Computed values

When Al2Zr3Te8Cl2 (space group P-3m1) (element: Te) is calculated with r2SCAN, with a core hole, the mean Te 3d5/2 BE (with core hole) is 572.65 eV and the largest Te 3d5/2 core-level shift between any two sites is 2.33 eV.